Simulation summary

Q: What does the study of a defect (r2SCAN, against HSE06's band edges) give for a H_i center in trigonal IrNaS2 [P-3m1]?
A: The E_f(defect) at EF = (EV + EC)/2 for the most favorable chemical potentials is 2.05 eV and the H⁺ interstitial formation energy at the top of the valence band (chemical potential from H2 gas) is 0.94 eV.

Task: estimate the the study of a defect (r2SCAN+rVV10, against HSE06's band edges) result for interstitial H in Se33S4 [C2].
Answer: E_f(defect) at EF = (EV + EC)/2 for the most favorable chemical potentials 1.13 eV

Task: estimate the the study of a defect (r2SCAN, against HSE06's band edges) result for an Ag_i center in tetragonal Hf3O8Si [I-42m].
Answer: E_f(defect) at EF = (EV + EC)/2 for the most favorable chemical potentials 5.65 eV and formation energy of interstitial Ag at mid-gap, referenced to elemental Ag 5.65 eV

Q: What does the study of a defect (r2SCAN, against HSE06's band edges) give for interstitial H in Ba2TiO4 [P21/c]?
A: The E_f(defect) at EF = (EV + EC)/2 for the most favorable chemical potentials is 0.71 eV.

Task: estimate the the study of a defect (r2SCAN+rVV10, against HSE06's band edges) result for a H_i center in orthorhombic Al2As4Ca3 [Pnnm].
Answer: E_f(defect) at EF = (EV + EC)/2 for the most favorable chemical potentials 1.42 eV

Task: estimate the the study of a defect (r2SCAN+rVV10, against HSE06's band edges) result for P on S's site in Mg9W12(OH)2S24Cl16 [P3].
Answer: E_f(defect) at EF = (EV + EC)/2 for the most favorable chemical potentials 4.84 eV

Q: What does the study of a defect (r2SCAN, against HSE06's band edges) give for interstitial H in wurtzite AlN [P63mc]?
A: The E_f(defect) at EF = (EV + EC)/2 for the most favorable chemical potentials is 2.62 eV.

Task: estimate the the study of a defect (r2SCAN+rVV10, against HSE06's band edges) result for a H_i center in rhombohedral ordered Hg0.5Cd0.5Te [R3m].
Answer: E_f(defect) at EF = (EV + EC)/2 for the most favorable chemical potentials 1.35 eV

Task: estimate the the study of a defect (r2SCAN, against HSE06's band edges, with one trapped carrier's self-interaction removed) result for a Na_Sr center in cubic H6IrSrTl [F-43m].
Answer: E_f(defect) at EF = (EV + EC)/2 for the most favorable chemical potentials 0.39 eV

Q: What does the study of a defect (r2SCAN, against HSE06's band edges) give for interstitial H in tetragonal TlInTe2 [I4/mcm]?
A: The E_f(defect) at EF = (EV + EC)/2 for the most favorable chemical potentials is 1.56 eV.

Q: What does the study of a defect (r2SCAN+rVV10, against HSE06's band edges) give for a H_i center in antiperovskite OSnSr3?
A: The E_f(defect) at EF = (EV + EC)/2 for the most favorable chemical potentials is 1.20 eV.

Q: What does the study of a defect (r2SCAN, against HSE06's band edges) give for interstitial Cl in kyawthuite (BiSbO4) [C2/c]?
A: The E_f(defect) at EF = (EV + EC)/2 for the most favorable chemical potentials is 5.22 eV and the formation energy of interstitial Cl at mid-gap, referenced to elemental Cl is 4.02 eV.

Task: estimate the the study of a defect (r2SCAN+rVV10, against HSE06's band edges) result for a Pd_Ag center in monoclinic AgMgNaO4Sn [P2_1/c].
Answer: E_f(defect) at EF = (EV + EC)/2 for the most favorable chemical potentials 1.24 eV

Q: What does the study of a defect (r2SCAN+rVV10, against HSE06's band edges) give for a Ge_As center in irarsite (AsIrS) [P2_13]?
A: The E_f(defect) at EF = (EV + EC)/2 for the most favorable chemical potentials is 0.20 eV.

Task: estimate the the study of a defect (r2SCAN+rVV10, against HSE06's band edges) result for a H_i center in tetragonal Be4PoSe3 [I-42m].
Answer: E_f(defect) at EF = (EV + EC)/2 for the most favorable chemical potentials 1.90 eV

Task: estimate the the study of a defect (r2SCAN+rVV10, against HSE06's band edges) result for a H_i center in orthorhombic CdCu2Se2SnTe2 [Fmm2].
Answer: E_f(defect) at EF = (EV + EC)/2 for the most favorable chemical potentials 1.51 eV

Task: estimate the the study of a defect (r2SCAN, against HSE06's band edges) result for a H_i center in monoclinic Cu2HgIn2S5 [Cm].
Answer: E_f(defect) at EF = (EV + EC)/2 for the most favorable chemical potentials 1.07 eV

Task: estimate the the study of a defect (r2SCAN+rVV10, against HSE06's band edges) result for a H_i center in hexagonal ordered WSe1.5S0.5 [P6_3/mmc].
Answer: E_f(defect) at EF = (EV + EC)/2 for the most favorable chemical potentials 1.80 eV and H⁺ interstitial formation energy at the valence band edge 1.05 eV

Q: What does the study of a defect (r2SCAN, against HSE06's band edges) give for a Cu_i center in orthorhombic CaHf2MgO6 [Pmc2_1]?
A: The E_f(defect) at EF = (EV + EC)/2 for the most favorable chemical potentials is 2.75 eV and the formation energy of interstitial Cu at mid-gap, referenced to elemental Cu is 2.75 eV.

Task: estimate the the study of a defect (r2SCAN+rVV10, against HSE06's band edges) result for a Na_Cd center in orthorhombic ordered Cs2Mg0.5Cd2.5Te4 [I222].
Answer: E_f(defect) at EF = (EV + EC)/2 for the most favorable chemical potentials 0.05 eV

Q: What does the study of a defect (r2SCAN, against HSE06's band edges) give for a Cl_i center in tetragonal ZnCN2 (zinc cyanamide) [I-42d]?
A: The E_f(defect) at EF = (EV + EC)/2 for the most favorable chemical potentials is 11.82 eV and the formation energy of interstitial Cl at mid-gap, referenced to elemental Cl is 9.34 eV.

Task: estimate the the study of a defect (r2SCAN, against HSE06's band edges) result for an Ag_i center in magnesium aluminate spinel [Fd-3m].
Answer: E_f(defect) at EF = (EV + EC)/2 for the most favorable chemical potentials 6.68 eV and formation energy of interstitial Ag at mid-gap, referenced to elemental Ag 6.68 eV

Q: What does the study of a defect (r2SCAN+rVV10, against HSE06's band edges) give for a H_i center in tetragonal B5Be2Cu5Te12 [I-4]?
A: The E_f(defect) at EF = (EV + EC)/2 for the most favorable chemical potentials is 1.00 eV.

Task: estimate the the study of a defect (r2SCAN, against HSE06's band edges) result for a H_i center in hexagonal AlSb (aluminum antimonide) [P6_3mc].
Answer: E_f(defect) at EF = (EV + EC)/2 for the most favorable chemical potentials 1.69 eV